Simulation summary

compound, symmetry, system, method, remark, result
C3H5NO2, P-1, -, rVV10, -, formation energy -0.50 eV per atom
MnGeN2, P63/mmc, -, HISS, -, cell volume per atom 10.5 Å^3/atom
Pt2Ge3, P-3m1, -, PBEsol, -, formation energy -0.25 eV per atom
BaPbAl4S8, P422, +1.5% isotropic strain within the (100) plane, AM05, -, computed band gap 3.02 eV
Cu4MnSi2S7, C2, -, HSE06, -, net magnetic moment μ 0.36 μ_B/atom
beta-GeTe, -, under an applied pressure of 2 GPa, PBEsol0, doubtful, computed minimum vertical band gap 0.876 eV
Co2Ni3Si10, Immm, -, r²SCAN, -, DOS within ~0.4 eV of EF 0.149 states/eV per atom
FeRh4AuGa2, P4/mmm, at the lattice parameters of FeRh4CuGa2, r²SCAN, -, DOS within ~0.2 eV of EF 0.490 states/eV per atom; spin polarization near the Fermi level -58.33 %; maximum spin magnetic moment on a single atom 3.354 μB
NpRh2Ge2, I4/mmm, "uniaxial [001] strain of +4.5%, laterally clamped", r²SCAN, -, net magnetic moment μ 0.88 μ_B/atom
YCuGa, C2/m, -, r²SCAN, -, cell volume per atom 18.8 Å^3/atom
V7Cr6, R-3m, +4.5% biaxial strain in the (0001) plane, r²SCAN, -, cell parameter a 4.903 Å; unit-cell edge length c 24.67 Å; density 6.485 g/cc; average nearest-neighbour interatomic distance 2.413 Å; shortest V nearest-neighbour distance 2.240 Å; longest V bond length in the first coordination shell 3.056 Å
Zr3InN2, P63/mmc, -, TM, doubtful: it includes the strain energy of another functional's geometry, formation energy -1.41 eV per atom
Nb5Pb, Cmmm, -, LDA, -, cell volume per atom 18.2 Å^3/atom
C8H8O2Te2, P-1, under an applied pressure of 1.5 GPa, r²SCAN+D3(BJ), -, longest O bond length in the first coordination shell 1.248 Å; relative volume change -9.976 %
PbHg3Te4, R3m, -, HSE06, -, computed band gap 0.62 eV
Nb5W4Co, P4/mmm, +1.5% biaxial strain in the (100) plane, HSE06, not the ground state; doubtful, cell volume per atom 16.5 Å^3/atom
W4Te7S, Pm, -0.75% isotropic strain within the (001) plane, r²SCAN+D3(BJ), -, longest W bond length in the first coordination shell 2.888 Å; (001) out-of-plane strain 0.695 %
FePd4Ni4, I4/mmm, -3% isotropic strain within the (110) plane, EAM (force field), -, cell volume per atom 12.7 Å^3/atom
Ba3SrNb2O9, P-3m1, sheared by +6.75% between the [0001] and [11-20] axes, HSE06, -, computed band gap 4.35 eV
LaBiIn2O6, Pmn21, -1% isotropic strain within the (010) plane, r²SCAN, -, median of the energy distribution of optical transitions 7.281 eV
Mo2Ir3Co3, Pm, +1% uniaxial strain along [100], r²SCAN, -, cell parameter a 5.393 Å; lattice constant b 4.261 Å; unit-cell edge length c 5.346 Å; density 14.78 g/cc; average nearest-neighbour interatomic distance 2.591 Å; shortest Ir nearest-neighbour distance 2.580 Å
Nb4Co3Ni3Al2, Pm, -, r²SCAN, -, formation energy -0.28 eV per atom
C18H10Cl2Sb2O4, P21/c, -, rVV10, -, bulk modulus B 17 GPa
VMn2Ge, P4/mmm, -, PBEsol, -, density 8.370 g/cc; average nearest-neighbour interatomic distance 2.470 Å; cell parameter a 3.964 Å; unit-cell edge length c 2.947 Å; mean bond length between the Ge site and its 8 nearest neighbours 2.470 Å
InAlO3, R3c, -3% biaxial (10-10) strain at constant perpendicular cell length, HSEsol, -, computed minimum vertical band gap 4.248 eV
Cs3RbCl4, Im-3m, -, SCAN, -, computed minimum vertical band gap 5.728 eV
MoSi2-type Au2Al, I4/mmm, -, r²SCAN, -, bulk modulus B 149 GPa
NaHCl2, Pnnm, +4.5% uniaxial strain along [010], HSE06, -, computed minimum vertical band gap 6.801 eV; directional harmonic mean hole mass ⟨1/mh*⟩⁻¹ 1.465 m₀; elastic strain energy 2.446 meV/atom; axial stress under uniaxial loading (tensile positive) 0.823 GPa
ScNbMnFe, P-43m, -, vdW-DF-cx, doubtful: it includes the strain energy of another functional's geometry, formation energy -0.12 eV per atom
Ga13C2, R-3m, -, PET-OMat-S (machine-learned potential), without LO-TO splitting, highest optical phonon frequency at Γ 679 cm^-1
B3P2As, Pmm2, -, PBEsol, doubtful, static dielectric constant κ 9.7
HfTiNb2Se2Te6, P1, -, HSE06+D3(BJ), -, computed band gap 0.00 eV